DFT results

Q: What does PBEsol give for a (110)-oriented surface of SnAg [I4/m] (22.5 Å slab)?
A: The work function Φ is 4.21 eV.

Task: estimate the r²SCAN+D3(BJ) result for the (100) surface of La3Zn2Ga [Cmmm] (10.5 Å film).
Answer: work function Φ 2.87 eV

Q: What does r2SCAN give for the (10-10) surface of Ca2Pd6Ge3 [P-62m] (6.3 Å film)?
A: The work function Φ is 3.42 eV.

Q: What does r2SCAN give for the (100) surface of Sr2Pd2Ag [P4/mbm] (18.5 Å film)?
A: The work function Φ is 2.39 eV.

Q: What does SOGGA give for a (110)-oriented surface of MoW2Nb [Fm-3m] (6.7 Å slab)?
A: The work function Φ is 4.70 eV.

Q: What does r2SCAN give for a (11-20)-oriented surface of Cu3AgTi2 [P3m1] (8.1 Å slab)?
A: The work function Φ is 3.84 eV.

Q: What does vdW-DF-C09 give for the (001) surface of YScIr [Pnma] (8.6 Å film)?
A: The work function Φ is 2.36 eV.

Task: estimate the HSE06 result for a (101)-oriented surface of PtZr4Si [P4/mcc] (4.2 Å slab).
Answer: work function Φ 3.69 eV

Q: What does PBEsol give for a (110)-oriented surface of Ni2Co5Fe2Si [P4/mmm] (3.5 Å slab)?
A: The work function Φ is 4.82 eV.

Measurements on Ni2Si (Pnma) find a work function of 4.79 eV (polycrystal).
Q: What does r2SCAN give for a (010)-oriented surface of Ni2Si [Pmmn] (9.4 Å slab)?
A: The work function Φ is 5.01 eV.

Task: estimate the PBEsol result for a (0001)-oriented surface of Pd3Rh2 [R-3m] (11.1 Å slab).
Answer: work function Φ 5.42 eV

Task: estimate the HISS+SOC result for a (110)-oriented surface of AgPt4 [I4/m] (13.3 Å slab).
Answer: work function Φ 5.33 eV

Task: estimate the vdW-DF3-opt2 result for the (100) surface of In10Sn4Bi [I4/m] (11.2 Å film).
Answer: work function Φ 4.24 eV

Q: What does r²SCAN+SOC give for a (11-20)-oriented surface of La2SbSe [R-3m] (11.1 Å slab)?
A: The work function Φ is 2.84 eV.

Task: estimate the r2SCAN result for the (100) surface of UCu2Si2 [I4/mmm] (3.9 Å film) (remark: doubtful: the cell isn't fully relaxed).
Answer: work function Φ 3.95 eV

Task: estimate the PBEsol result for a (11-20)-oriented surface of Co3Fe3Mn [R3m] (3.7 Å slab) (remark: doubtful).
Answer: work function Φ 4.23 eV